Calculated properties

Crystal, Space group, Method, Result, experimental value
Sr2CuPdO4, P21/m, r2SCAN+rVV10, mass density 5.86 g/cc; energy relative to the most stable decomposition products 65 meV per atom; E_coh per atom 4.89 eV per atom, -
Ag2SnTe2, R-3m, r2SCAN+rVV10, mass density 7.08 g/cc; energy relative to the most stable decomposition products 58 meV per atom; E_coh per atom 3.07 eV per atom, -
Mn5Sb3O16, P-1, r2SCAN+rVV10, mass density 5.88 g/cc; energy relative to the most stable decomposition products 26 meV per atom; E_coh per atom 4.85 eV per atom; D(EF) 0.16 per eV per atom, -
Rb2KInF6, P42/mmc, DFT (r2SCAN), mass density 3.12 g/cc; energy relative to the most stable decomposition products 93 meV per atom; E_coh per atom 3.91 eV per atom, -
Cs3Li3As2, P-3m1, DFT (r2SCAN), mass density 3.32 g/cc; energy relative to the most stable decomposition products 128 meV per atom; E_coh per atom 2.08 eV per atom, -
K4CuO4, P-1, DFT (r2SCAN), mass density 2.93 g/cc; E_coh per atom 3.20 eV per atom, -
Mn3Rh4Bi, R-3m, r2SCAN+rVV10, mass density 10.85 g/cc; energy relative to the most stable decomposition products -11 meV per atom; E_coh per atom 4.90 eV per atom; D(EF) 0.20 per eV per atom, -
NaOH, Pnma, DFT-PBE, mass density 1.72 g/cc; energy relative to the most stable decomposition products 21 meV per atom; E_coh per atom 3.46 eV per atom, "NaOH (Cmcm): density = 2.03 g/cm³, cohesive energy = 999.75 kJ/mol (298 K)"